## Al2SeS2 (space group Cc)
the RPA on formation and cohesion (on r2SCAN's orbitals) results
RPA formation energy: -1.25 eV per atom
RPA atomization energy per atom: 4.10 eV per atom

## BaBS3 (space group P21/c, monoclinic)
diffusion Monte Carlo on cohesion (with LDA's fixed nodes) results
atomisation energy per atom calculated with diffusion QMC: 4.60 eV per atom

## CdAsP (space group I212121)
the RPA on formation and cohesion (on r2SCAN's orbitals) results
remark: from grey As
RPA formation energy: -0.103 eV per atom

## MoPd8 (space group I4/mmm)
the RPA on the bulk modulus (on r2SCAN's orbitals) results
bulk modulus K calculated within the RPA: 206 GPa

## YPaC2 (space group R-3m, rhombohedral)
r²SCAN results
average volume per atom: 16.7 Å³ per atom

## orthorhombic calcium dichloride (space group Pnnm, orthorhombic)
r²SCAN results
E_f: -2.74 eV per atom
expt.: formation enthalpy -795 kJ/mol (hydrophilite, 298 K)

## CaMgAsF (space group P4/nmm, tetragonal)
r²SCAN results
net magnetic moment μ: 0.00 μ_B/atom

## chalcopyrite cadmium germanium diarsenide, (103) face
r²SCAN results
surface energy: 0.62 J/m2